ZrGeO4 in I41/a | r²SCAN+rVV10 | incompressibility: 234 GPa [measured: bulk modulus = 238 GPa]
ZrO(TeO3) in P21/c | r²SCAN+D4 | mass density: 6.07 g/cc
ZnTe:As ([As] = 10^18.2 cm⁻³, growth temperature 690 °C, anion share 0.2) | HSE (33% exact exchange) defect energies in mass action (remark: in holes, at the solubility limit) | log10 of the doping limit in cm⁻³: 19.14
KLaCu4 in P6/mmm | DFT (PBE) | mass density: 5.07 g/cc | energy relative to competing phases: 179 meV/atom | E_coh: 3.16 eV per atom | N(EF): 0.37 per eV per atom
HfTiSe in P4/nmm | HSE06 hybrid DFT | calculated band gap Eg: 0.00 eV
LaTeCl in Pmmn | an optimally tuned hybrid (PBE-based, with a spin-orbit correction) | calculated band gap indirectness (E_dir − Eg) from the optimally tuned hybrid: 0.19 eV
ZrSnBr6 in R-3 | HSE06 hybrid DFT | calculated band gap Eg: 2.40 eV
La2CoGaO6 in R-3 | r²SCAN+U | atomic volume: 11.4 Å³/atom
Na3ErCl6 in Fddd | r²SCAN+rVV10 | formation energy from the elements: -2.36 eV per atom
CaY2CF4 in R-3m | a learned potential, on slabs that it relaxed and DFT didn't | area-weighted surface energy of the Wulff shape (MLIP-relaxed slabs, no DFT relaxation): 0.66 J/m^2 | percentage area of the dominant form in the equilibrium habit, from slabs optimised with a machine-learned interatomic potential and not DFT: 53 % | equilibrium crystal shape (ECS) flatness (slabs relaxed by ML potential, not DFT): 2.05 | elongation of the Wulff construction from slabs optimized with a machine learning interatomic potential but not with DFT: 1 | Wulff particle sphericity Ψ (surface slabs relaxed by a machine-learning force field, not DFT): 0.78
SiC (polytype 4H, dopant Al, dopant concentration 10^19.2/cm³, growth temp. 1600 °C, anion share 0.7) | VASP (PBEsol) | log₁₀(p/cm⁻³): 18.44 | acceptor ionization energy EA: 0.160 eV | log10 of the number of compensating elementary charges per cm³: 13.76 | log₁₀ solid solubility (cm⁻³): 20.09 | chemical potential excess over saturation: -0.614 eV
PbTiGeO6 in P312 | r²SCAN+rVV10 | mass density: 7.07 g/cc | energy relative to competing phases: 45 meV/atom | E_coh: 5.31 eV per atom
InAlS3 in Cc | HSE06 hybrid DFT | calculated band gap Eg: 3.37 eV
KYTe2 in R-3m | r²SCAN+rVV10 | mass density: 4.55 g/cc | energy relative to competing phases: -161 meV/atom | E_coh: 4.23 eV per atom
Cs2BeSiO4 in F-43m | r2SCAN meta-GGA | mass density: 5.27 g/cc | energy relative to competing phases: 55 meV/atom | E_coh: 5.21 eV per atom
TaReO6 in P21 | r2SCAN meta-GGA | atomic volume: 13.4 Å³/atom